First-principles data

Crystal & Symmetry & Case & Theory & Remark & Result \\
\hline
Cd2HgZnSe4 & Cm & +1.6% biaxial strain in the (001) plane, other dimensions held & PBEsol & without LO-TO splitting & highest phonon wavenumber at q = 0 (without LO–TO splitting) 194 cm^-1 \\
Zr2RuHg & P4/mmm & - & SCAN+rVV10 & - & mean density of states in a window of roughly ±0.2 eV centred on EF 0.576 states/eV per atom; avg. Fermi velocity vF 3.784 10⁵ m/s \\
YAg2In & Fm-3m & - & r²SCAN & - & e-ph coupling constant 0.395; electronic MFP λe (T = 300 K) 8.174 nm \\
tetragonal AuInSn₂ & P4mm & - & LDA & - & cell volume per atom 22.6 Å³/atom \\
trigonal Cd₃Zn₃SeTe₅ & P3m1 & uniaxial strain ∥ [0001]: +2% & PET-MAD-S 1.6+D3(BJ) (machine-learned potential) & - & lowest zone-centre optic mode frequency (negative when imaginary) 21.00 cm^-1 \\
trigonal Sn₂S₃Te & P3̄m1 & (0001)-plane biaxial strain: +0.5% & rVV10 & without LO-TO splitting & highest phonon wavenumber at q = 0 (without LO–TO splitting) 273 cm^-1 \\
double perovskite Ba₂ErSbO₆ & - & - & HSE06 & doubtful: the run may have ended in a false, metastable or unconverged electronic or spin state & mean density of states in a window of roughly ±0.2 eV centred on EF 0.663 states/eV per atom; spin polarisation near the Fermi level -100 % \\
monoclinic Sc₃GaSe₄Te₂ & C2 & - & HSE06 & - & reciprocal of the direction-averaged inverse hole effective mass 0.233 m₀ \\